DFT results

formula	space group	theory	density of states within about 0.4 eV of the Fermi level [states/eV per atom]
Sr2AuZn4Sn3	C222	HISS	0.252